Calculated properties

indium oxide (In2O3), (0001) thin film, film thickness ~10 Å by DFT-PBE -> unit-cell edge length a 5.564 Å, average nearest-neighbor distance ⟨d_NN⟩ 2.097 Å, z_max − z_min of the atomic positions 7.564 Å